DFT results

[PET-OMAD-S (machine-learned potential)] AlC₄SiTi₆ (space group P-6m2, #187), -1% [11-20] uniaxial strain: strain energy E_s = 1.089 meV per atom, uniaxial stress σ (positive in tension) = -2.894 GPa
[MACE-MPA-0 (machine-learned potential)] trirutile CoO₆Ta₂, ε = +1.5% along [100], all other strain components zero: strain energy E_s = 1.902 meV per atom, uniaxial stress σ (positive in tension) = 3.410 GPa
[CHGNet 0.3.0 (machine-learned potential)] Cs2Ag4Cl4IBr (space group Pm), -2.4% uniaxial strain along [001]: strain energy E_s = 0.186 meV per atom, uniaxial stress σ (positive in tension) = -0.065 GPa
[DFT (PBE)] As₂Ga₃Sb (space group P3m1, #156), +2% (0001) biaxial strain: strain energy E_s = 7.074 meV per atom, average of the two in-plane principal stresses (tension taken as positive) = 2.249 GPa
[DFT (PBE)] MgO₂Zn (space group R-3m, #166), -0.8% (0001) biaxial strain: strain energy E_s = 1.498 meV per atom, average of the two in-plane principal stresses (tension taken as positive) = -2.803 GPa
[DFT (PBE)] S₂W, two-dimensional crystal, strained +4% along both in-plane axes: strain energy E_s = 47.81 meV per atom, mean normal membrane stress (tension positive) = 6.075 N/m
[PET-MAD-S 1.6 (machine-learned potential)] GeN₄Si₂ (space group P2₁/m, #11), +1.6% (001) biaxial strain: strain energy E_s = 7.216 meV per atom, average of the two in-plane principal stresses (tension taken as positive) = 6.397 GPa
[WC] GeHgO₃ (space group R32, #155), -3% (0001) biaxial strain: strain energy E_s = 25.77 meV per atom, average of the two in-plane principal stresses (tension taken as positive) = -11.67 GPa
[PET-OMat-S (machine-learned potential)] thortveitite-type Mg2As2O7 (space group C2/m), +3% biaxial strain in the (010) plane, other dimensions held: strain energy E_s = 15.65 meV per atom, average of the two in-plane principal stresses (tension taken as positive) = 6.335 GPa
[DFT (PBE)] CdSSeZn (space group Pmm2, #25), ε = +1.6% along [001], all other strain components zero: strain energy E_s = 1.181 meV per atom, uniaxial stress σ (positive in tension) = 1.180 GPa
[MACE-MPA-0 (machine-learned potential)] O₇Sc₂Ti₂ (space group C2/m, #12), +1.5% [100] uniaxial strain: strain energy E_s = 1.711 meV per atom, uniaxial stress σ (positive in tension) = 2.682 GPa
[GFN1-xTB (tight binding)] MoS₈W₃ (space group P-6m2, #187), +0.5% [1-100] uniaxial strain: strain energy E_s = 0.242 meV per atom, uniaxial stress σ (positive in tension) = 0.892 GPa